DFT results

formula, symmetry, case, theory, remark, highest phonon wavenumber at q = 0 (without LO–TO splitting) [1/cm]
AlIn3N3P, "P3m1, No. 156", -, HSE06, without LO-TO splitting, 717
ordered In0.75Ga0.25P0.5As0.5, "Amm2, No. 38", +1.12% [100]/[010] shear strain, PET-MAD-S 1.6 (machine-learned potential), without LO-TO splitting, 320